Calculated properties

| crystal | space group | case | theory | remark | result |
|---|---|---|---|---|---|
| CoSi<sub>2</sub> | Fm-3m | randomly distributed substitutional In on Si sites, c = 12.1/100 per lattice site, or 18% relative to Si sites only | r2SCAN on PBEsol geometries | - | approx. Co share of PDOS(E<sub>F</sub>) 74 %; approx. Si share of PDOS(E<sub>F</sub>) 16 %; approx. In share of PDOS(E<sub>F</sub>) 11 % |
| IrAl | Pm-3m | randomly distributed substitutional F on Ir sites, c = 6.1/100 per lattice site, or 12% relative to Ir sites only | r2SCAN on PBEsol geometries | many defects may have changed form on relaxing; not fully relaxed | approx. Ir share of PDOS(E<sub>F</sub>) 91 %; approx. Al share of PDOS(E<sub>F</sub>) 7 %; approx. F share of PDOS(E<sub>F</sub>) 2 % |
| Mo | Im-3m | randomly distributed substitutional Zr on Mo sites, 6.0 defects per 100 lattice sites | r2SCAN on PBEsol geometries | - | approx. Mo share of PDOS(E<sub>F</sub>) 96 %; approx. Zr share of PDOS(E<sub>F</sub>) 4 % |